Calculated properties

We ran DFT (PBEsol) on the band of the B-O stretch of O bonded to B and Hf (mixed with the B-O stretch of OH bonded to B and Hf; B-O stretch of O bonded to B and Si; one mode per cell) at the reacting site after the step B-O-H* + HfCl4 → B-O-HfCl3* + HCl (earlier: BCl3 binds at O-H and loses Cl as HCl, then H2O replaces the grafted group's Cl with OH, releasing HCl (twice)) on hydroxylated α-cristobalite SiO₂(101) (single silanols, 4.9 OH/nm²) (cell area 1.6 nm²) (remark: such values missed their lab check in r2SCAN+rVV10; the product may have lower forms) and found that its harmonic wavenumber is 1237 1/cm.